DFT results

formula  functional  highest polar LO phonon frequency [cm-1]
apatite-type Ba₂La₃Si₃O₁₂F  r²SCAN  984